{"formula": "C diffusion along the coincidence interface between Cu (111) and the Ta-terminated (0001) face of WC-type TaN", "case": "lattices matched 4:3 by surface cells, in-plane rotation 30°, TaN lattice strained to fit by -0.6% and -0.6%", "xc": "DFT (PBEsol)", "remark": "the same calculation in r2SCAN missed its lab check; an idealized interface; some host atoms leave their sites in the lowest form", "activation energy Q for diffusion parallel to [1̄01], incl. any defect formation [eV]": 0.39, "activation energy Q for diffusion parallel to [12̄1], incl. any defect formation [eV]": 0.39, "activation energy in the easiest direction minus the bulk value [eV]": -0.81, "Qgb − Qv + E_seg (minimum over directions, E_seg < 0 for segregation) [eV]": -2.76}
{"formula": "Ti diffusion along the Σ11 (113)[1-10] symmetric tilt grain boundary in bcc Mo", "xc": "RPBE", "remark": "the same calculation in r2SCAN missed its lab check", "activation energy Q for diffusion parallel to [11̄0], incl. any defect formation [eV]": 2.61, "activation energy Q for diffusion parallel to [332̄], incl. any defect formation [eV]": 2.84, "activation energy in the easiest direction minus the bulk value [eV]": -1.48, "Qgb − Qv + E_seg (minimum over directions, E_seg < 0 for segregation) [eV]": -1.75}
{"formula": "Zr diffusion along the coincidence interface of Cu(111) with Al-terminated α-Al2O3(0001)", "case": "matched at 13:4 surface cells, rotated by 13.9°, Al2O3 strained by -4.2% and -4.2%", "xc": "DFT (PBEsol)", "remark": "the same calculation in r2SCAN missed its lab check; an idealized interface; metastable, as the host can rebuild around the defect; the cell's two interfaces act on each other across the thin layer", "activation energy Q for diffusion parallel to [1̄01], incl. any defect formation [eV]": 2.89, "activation energy Q for diffusion parallel to [12̄1], incl. any defect formation [eV]": 2.89, "activation energy in the easiest direction minus the bulk value [eV]": 1.22, "Qgb − Qv + E_seg (minimum over directions, E_seg < 0 for segregation) [eV]": -1.68}
{"formula": "Mn diffusion along the Σ7 (21-30)[0001] symmetric tilt grain boundary in hcp Ru", "xc": "DFT (r2SCAN)", "remark": "this method missed its lab check", "activation energy Q for diffusion parallel to [0001], incl. any defect formation [eV]": 2.55, "activation energy Q for diffusion parallel to [45̄10], incl. any defect formation [eV]": 3.58}
{"formula": "chlorine diffusing along a symmetric Σ3 (111)[11̄0] tilt boundary in FCC rhodium", "xc": "DFT (r2SCAN)", "remark": "this method missed its lab check", "activation energy Q for diffusion parallel to [11̄0], incl. any defect formation [eV]": 2.22, "activation energy Q for diffusion parallel to [112̄], incl. any defect formation [eV]": 2.22, "activation energy in the easiest direction minus the bulk value [eV]": -0.51, "Qgb − Qv + E_seg (minimum over directions, E_seg < 0 for segregation) [eV]": -0.61}
{"formula": "P diffusing along the Cu(111)/TiN(111) CSL interface (N termination)", "case": "lattices matched 4:3 by surface cells, in-plane rotation 30°, TiN lattice strained to fit by -2.4% and -2.4%", "xc": "DFT (r2SCAN)", "remark": "this method missed its lab check; an idealized interface", "activation energy Q for diffusion parallel to [1̄01], incl. any defect formation [eV]": 1.59, "activation energy Q for diffusion parallel to [12̄1], incl. any defect formation [eV]": 1.59, "activation energy in the easiest direction minus the bulk value [eV]": 0.09, "Qgb − Qv + E_seg (minimum over directions, E_seg < 0 for segregation) [eV]": -0.13}
{"formula": "boron diffusing along a symmetric Σ3 (112)[11̄0] tilt boundary in FCC iridium", "xc": "RPBE", "remark": "the same calculation in r2SCAN missed its lab check", "activation energy Q for diffusion parallel to [11̄0], incl. any defect formation [eV]": 1.02, "activation energy Q for diffusion parallel to [111̄], incl. any defect formation [eV]": 3.35, "activation energy in the easiest direction minus the bulk value [eV]": -1.24, "Qgb − Qv + E_seg (minimum over directions, E_seg < 0 for segregation) [eV]": -2.69}
{"formula": "gallium diffusing along a symmetric Σ3 (111)[11̄0] tilt boundary in FCC copper", "xc": "DFT (r2SCAN)", "remark": "this method missed its lab check", "activation energy Q for diffusion parallel to [11̄0], incl. any defect formation [eV]": 1.85, "activation energy Q for diffusion parallel to [112̄], incl. any defect formation [eV]": 1.85, "activation energy in the easiest direction minus the bulk value [eV]": -0.02, "Qgb − Qv + E_seg (minimum over directions, E_seg < 0 for segregation) [eV]": -0.02}
{"formula": "F diffusion along the coincidence interface between Rh (111) and the N-terminated (0001) face of WC-type TaN", "case": "lattices matched 16:13 by surface cells, in-plane rotation 13.9°, TaN lattice strained to fit by 1.5% and 1.5%", "xc": "RPBE", "remark": "the same calculation in r2SCAN missed its lab check; an idealized interface", "activation energy Q for diffusion parallel to [1̄01], incl. any defect formation [eV]": 1.70, "activation energy Q for diffusion parallel to [12̄1], incl. any defect formation [eV]": 1.70}
{"formula": "Sc diffusion along the coincidence-site-lattice interface between Rh(111) and Al-terminated α-Al₂O₃(0001)", "case": "lattices matched 3:1 by surface cells, in-plane rotation 30°, Al₂O₃ lattice strained to fit by -2.2% and -2.2%", "xc": "DFT (PBEsol)", "remark": "the same calculation in r2SCAN missed its lab check; an idealized interface; the cell's two interfaces act on each other across the thin layer", "activation energy Q for diffusion parallel to [1̄01], incl. any defect formation [eV]": 2.65, "activation energy Q for diffusion parallel to [12̄1], incl. any defect formation [eV]": 2.65, "activation energy in the easiest direction minus the bulk value [eV]": -1.20, "Qgb − Qv + E_seg (minimum over directions, E_seg < 0 for segregation) [eV]": -2.54}
{"formula": "Si diffusion along the coincidence interface of Al(111) with Ti-terminated TiN(111)", "case": "matched at 13:12 surface cells, rotated by 16.1°, TiN strained by -1.7% and -1.7%", "xc": "RPBE", "remark": "the same calculation in r2SCAN missed its lab check; an idealized interface", "activation energy Q for diffusion parallel to [1̄01], incl. any defect formation [eV]": 1.32, "activation energy Q for diffusion parallel to [12̄1], incl. any defect formation [eV]": 1.32}
{"formula": "N diffusion along the coincident-site Mo(110)/TiN(111) heterointerface (Ti-terminated TiN)", "case": "lattices matched 14:13 by surface cells, in-plane rotation 0.8°, TiN lattice strained to fit by 0.2% and -2.7%", "xc": "RPBE", "remark": "the same calculation in r2SCAN missed its lab check; an idealized interface", "activation energy Q for diffusion parallel to [1̄11], incl. any defect formation [eV]": 2.04, "activation energy Q for diffusion parallel to [11̄2], incl. any defect formation [eV]": 2.04, "activation energy in the easiest direction minus the bulk value [eV]": 1.36, "Qgb − Qv + E_seg (minimum over directions, E_seg < 0 for segregation) [eV]": -1.23}